DFT results

DFT-r2SCAN predicts that Gd2HfO5 (space group C2/c) has a modulus of elasticity in shear of 50.5 GPa, an E-modulus of 135 GPa, a Poisson's ratio ν of 0.34, a D_calc of 8.20 g/cm³, an inverse volume compressibility of 135 GPa and a universal anisotropy of 1.1.

DFT-r2SCAN gives LaPt6B2 (space group P6/mmm) a modulus of elasticity in shear of 49.2 GPa, an E-modulus of 135 GPa, a Poisson's ratio ν of 0.38, a D_calc of 14.5 g/cm³, an inverse volume compressibility of 183 GPa and a universal anisotropy of 2.5.